{"formula": "MgSb2Te4", "sg": "Fd-3m", "xc": "r2SCAN+rVV10", "donor level depth EC − ED (hydrogenic model) [meV]": 3.2, "orbit radius of a donor electron in the hydrogenic model [Å]": 76.2, "effective static dielectric constant seen by a point charge": 29.8}
{"formula": "Na3O3PS", "sg": "R3c", "xc": "r2SCAN meta-GGA", "donor level depth EC − ED (hydrogenic model) [meV]": 234.62, "orbit radius of a donor electron in the hydrogenic model [Å]": 5.6, "effective static dielectric constant seen by a point charge": 5.9}